Calculated properties

Calculations on the C_i–P_Ru defect pair in ruthenium metal (space group P6₃/mmc) (96-atom host supercell, defects separated by 1.74 Å, no host atom adjacent to both, 4 ruthenium atoms next to the carbon) with RPBE on rescaled r²SCAN geometries (remark: not checked against measurements; the interaction reaches far, so further shells and periodic images may matter) yield a binding energy (positive if they attract) of 0.321 eV.